Simulation summary

According to PW91, cubic BaO<sub>3</sub>Ti in Pm-3m has a calculated band gap of 1.67 eV. Experiment gives BaO3Ti (Pm-3m) a band gap of 3.41 eV (thermal gap from high-temperature equilibrium conductivity (above 600 C), conductivity minimum vs PO2). According to LDA, rhombohedral K<sub>2</sub>NbO<sub>6</sub>Ta in R3m (-2.25% biaxial strain in the (0001) plane) (remark: doubtful) has a calculated band gap of 2.03 eV. In the lab, unstrained KTa0.5Nb0.5O3 (alloy) shows a band gap of 3.6 eV. At the LDA level, GaB5As6 in Pmm2 shows a calculated band gap of 0.32 eV. At the MS2 level, tetragonal CuGaO<sub>2</sub> in P4mm shows a calculated band gap of 0.00 eV. Experiment gives CuGaO2 (phase not stated) an optical gap of 3.6 eV (direct absorption edge, at F and L points).